Simulation summary

formula & symmetry & system & functional & remark & result \\
\hline
decomposition of surface-bound CH$_2$NC to surface-bound CHNC and hydrogen adatom on Ni(111) & - & - & RPBE//rev-vdW-DF2 & - & intrinsic activation energy of the surface step, from the adsorbed reactant 1.15 eV \\
SiH(NMe2)3 adsorbed on α-cristobalite SiO2(101) with 4.9 Si-CH3 per nm² & - & 0.61 intact molecules per nm² & r²SCAN+rVV10 & not checked against measurements & E$_{ad}$ (negative values indicate attraction to the surface) -0.60 eV \\
rutile TiO$_2$ with 2 Ti replaced by Ga and 1 oxygen vacancy in a supercell of 8 formula units & - & (110) film, 0% biaxial misfit strain, most stable of the configurations tested, P1 phase, ideal rutile frame with a ≤ b & DFT (PBEsol) & not checked against measurements; for one orientation of the dopants & cell length a 4.593 Å; length of lattice vector b 4.596 Å; c-axis lattice constant 2.968 Å; V/Z 31.32 Å3; maximum absolute deviation of the lattice angles α, β, γ from 90° 1.9 degrees \\
a free-standing (101) film of 8 cation layers cut from polar orthorhombic (Pca21) Hf0.5Zr0.5O2 & - & polar axis c, Hf and Zr in alternate planes, with 3 H2O taken up on each face per 37 Å² cell & one-shot HSE06 on r²SCAN+rVV10 orbitals and geometries & not checked against measurements; includes the effect of the field from its faces' net charge; it may have no barrier to the lower form; only metastable & slab energy in excess of the bulk crystal and free H$_2$O at 0 K, divided by the total area of both surfaces 0.137 J/m^2; E$_{rel}$ w.r.t. monoclinic P21/c bulk and H$_2$O(g) at 0 K 105.5 meV per cation \\
Pd$_5$As & C2/m & relaxed using the r2SCAN functional, a the shortest axis and c the longest & LAK + Boltzmann transport with a constant mean free path & not checked against measurements & transverse ordinary magnetoresistance Δρ/ρ$_0$ (three-axis mean, B × mean free path = 100 T·nm) 2.0 %; transverse ordinary magnetoresistance Δρ/ρ$_0$ (three-axis mean, B × mean free path = 1000 T·nm) 49 %; orbital contribution to the longitudinal magnetoresistance at Bλ = 100 T nm, averaged over x, y and z 1.2 %; orbital contribution to the longitudinal magnetoresistance at Bλ = 1000 T nm, averaged over x, y and z 28 % \\
abstraction HfF$_4$(g) + CH$_3$(g) → HfF$_3$(g) + CH$_3$F(g) & - & - & ωB97X-D3(BJ) & - & q_Hf (Hirshfeld, product 1) 0.85 e; d(C–F) of the new bond in the second product 1.39 Å; C-F Mayer BO (bond formed, product 2) 0.86; q$_{Hirshfeld}$(C) in product 2 -0.01 e \\
the gas-phase dissociative electron attachment e⁻ + MoO2Cl2(OMe2) → MoO2Cl2⁻ + Me2O & - & - & ωB97M-V//ωB97X-D3(BJ) & not checked against measurements & E$_{th}$ (thermochemical, 0 K) -2.30 eV \\
Pca2₁ ZrO$_2$ with 3.12% Ca on cation sites, compensated by vacancies on 1.56% of O sites & - & (111) film, 0% biaxial strain, Zr$_{31}$CaO$_{63}$ SQS cell, homogeneous polarization switching via the tetragonal phase & DFT (PBEsol) & not checked against measurements & ferroelectric switching barrier 31.8 meV per formula unit; energy difference between the reversed and initial states at fixed dopant positions 12.9 meV per formula unit; spontaneous polarisation along c, taken as half the switched charge 49.4 μC cm⁻² \\
hydrogenated amorphous silicon carbonitride (a-SiCN:H, 39 at.% H, Si$_{36}$N$_{22}$C$_{28}$H$_{54}$ cell) & - & reaction Si-CH3 + CH3OH → Si-OCH3 + CH4 of one molecule with one Si-CH3 bond, one site picked for a low-lying TS, d(Si–C) = 1.87 Å, attacked Si bound to 2 N + 2 C, leaving C to 3 H + 1 Si, ∠Si–C–X = 109°, 110°, 114° & r²SCAN+rVV10 & the glass is a bond-switching model & zero-point vibrational energy correction for the pre-reactive complex with respect to the separated molecule and glass 0.07 eV; zero-point energy correction to the transition-state energy relative to the free gas and the empty glass -0.04 eV; change in zero-point energy on reaction, from the free gas and the empty glass to the reacted glass and the free by-product -0.01 eV \\
gas-phase reaction InEt3 → InEt2 + Et & - & - & a collision-limit estimate on ωB97M-V//PBE0-D3(BJ) & not checked against measurements & upper limit of log10 k∞ (k∞ in s⁻¹) at 200 °C -6.8; upper limit of log10 k∞ (k∞ in s⁻¹) at 300 °C -2.1; upper limit of log10 k∞ (k∞ in s⁻¹) at 400 °C 1.2 \\
amorphous form of InGaZnO$_4$ & - & O atom (neighbours Zn at 1.88 Å (which has 3 O), Zn at 1.98 Å (4 O), Zn at 2.05 Å (4 O), Zn at 2.12 Å (4 O); 2.34 Å from the defect) at an O vacancy (charge +2; the missing O was bonded to 2 In and 2 Zn; nearest metals Zn at 2.2 Å, In at 2.3 Å, In at 2.4 Å, Zn at 2.5 Å and Zn at 3.4 Å) & r2SCAN meta-GGA & not checked against measurements; a learned potential made the glass; without the cell's charged background, about 0.2 eV higher per unit of positive charge; with the core hole its sign may differ & initial-state O 1s core-level shift (CLS) from the mean O binding energy in the defect-free film 0.47 eV; defect-induced initial-state shift in the O 1s binding energy of the same atom 0.72 eV \\
dissociation of adsorbed SiClI$_3$ into SiI$_3$* and Cl* on Si-terminated CoSi$_2$(111) & - & - & rev-vdW-DF2 & this method missed its lab check & intrinsic activation energy of the surface step, from the adsorbed reactant 0.86 eV; saddle-point energy with respect to the gaseous reactant 0.16 eV \\